According to r²SCAN, SrIr$_2$Si$_2$ (Fddd) has a shear modulus of 60.0 GPa, a Young's modulus of 156 GPa, a Poisson ratio of 0.30, a density of 9.10 g/cm³, a hydrostatic bulk modulus of 126 GPa and a universal anisotropy index of 0.59.
According to r²SCAN, MgTiZn$_4$ (Pmmm) has a shear modulus of 55.0 GPa, a Young's modulus of 137 GPa, a Poisson ratio of 0.24, a density of 5.93 g/cm³, a hydrostatic bulk modulus of 87.1 GPa and a universal anisotropy index of 0.19.
At the r²SCAN level, Zr$_3$Ni$_3$Bi$_4$ (I$\bar{4}$3d) shows a shear modulus of 55.9 GPa, a Young's modulus of 144 GPa, a Poisson ratio of 0.29, a density of 10.6 g/cm³, a hydrostatic bulk modulus of 114 GPa and a universal anisotropy index of 0.06.
According to r²SCAN, Ca$_2$Ni$_4$GeSi (P$\bar{3}$m1) has a shear modulus of 42.4 GPa, a Young's modulus of 109 GPa, a Poisson ratio of 0.29, a density of 5.05 g/cm³, a hydrostatic bulk modulus of 79.4 GPa and a universal anisotropy index of 2.1.
At the r²SCAN level, Ca$_2$ScZrO$_6$ (P2$_1$/c) shows a shear modulus of 58.9 GPa, a Young's modulus of 156 GPa, a Poisson ratio of 0.32, a density of 4.06 g/cm³, a hydrostatic bulk modulus of 146 GPa and a universal anisotropy index of 0.30.
According to r²SCAN, ScMo$_2$ (Fd$\bar{3}$m) has a shear modulus of 53.1 GPa, a Young's modulus of 144 GPa, a Poisson ratio of 0.36, a density of 7.24 g/cm³, a hydrostatic bulk modulus of 168 GPa and a universal anisotropy index of 0.11.
According to r²SCAN, Sc$_3$ZrO (Cm) has a shear modulus of 48.8 GPa, a Young's modulus of 124 GPa, a Poisson ratio of 0.27, a density of 4.19 g/cm³, a hydrostatic bulk modulus of 89.9 GPa and a universal anisotropy index of 0.11.
At the r²SCAN level, Ba3Ga2Sn2 (Immm) shows a shear modulus of 22.5 GPa, a Young's modulus of 55.1 GPa, a Poisson ratio of 0.23, a density of 5.33 g/cm³, a hydrostatic bulk modulus of 33.6 GPa and a universal anisotropy index of 0.31.